Simulation summary

Ni2Li (Pnma, orthorhombic), using the MgNi2 cell parameters
functional: r2SCAN+rVV10
calculated band gap: 0.00 eV

MnCoSn (Cmcm)
functional: HSE06 hybrid DFT
remark: doubtful: it relaxed to a cell whose proportions differ from the given one's by over 8%
calculated band gap: 0.00 eV

C2H2N2S2 (Pbca, orthorhombic), at 3 gigapascals
functional: r2SCAN+D3(BJ)
remark: doubtful: the cells may differ in a second way, such as a distortion that only some of them made, so their differences needn't come from the stated change
calculated band gap: 2.92 eV

1T-palladium diselenide (P-3m1, trigonal), input structure in space group C2/m
functional: HSE06+D3(BJ)
calculated band gap: 0.00 eV
experiment: PdSe2 (orthorhombic, Pbca): band gap 0.4 eV (polycrystal, thermal gap, p-type)

NiLi3H6 (C2/m, monoclinic)
functional: PBEsol+DMFT
calculated band gap: 0.00 eV

C3IN (P21/m), at 3 GPa
functional: DFT-LDA
calculated band gap: 2.69 eV

HfNi3Si4 (Pm), -4.5% biaxial strain in the (010) plane, other dimensions held
functional: WC
calculated band gap: 0.00 eV

C13H9BrN2O2Se (P21/c)
functional: HSE06+D3
calculated band gap: 2.45 eV

SiS2 (silicon disulfide) (I4/mcm, tetragonal)
functional: HSE06+D3
calculated band gap: 4.19 eV

S (sulfur) (P21/c, monoclinic), at 8 gigapascals
functional: B1WC
calculated band gap: 2.74 eV
experiment: S (Fddd) at ambient pressure: band gap 2.5 eV

Al3In2N5 (C2/m, monoclinic), biaxially strained by +1% in the (001) plane
functional: TM
calculated band gap: 2.13 eV

SnSi3Sb4S4 (P1, triclinic)
functional: PBEsol+D3
calculated band gap: 0.29 eV

TiZrHf4N4O6 (Cm, monoclinic), at 4 gigapascals
functional: HSE06 hybrid DFT
calculated band gap: 3.46 eV

Ir5Ti (F-43m, cubic)
functional: vdW-DF-cx
calculated band gap: 0.00 eV

C18H16Cl2N4Pd (P-1, triclinic), at 0.5 gigapascals
functional: DD-r2SCANH
calculated band gap: 5.60 eV

AlWO4 (C2/m, monoclinic), biaxially strained by +2% in the (100) plane
functional: r2SCAN meta-GGA
calculated band gap: 1.36 eV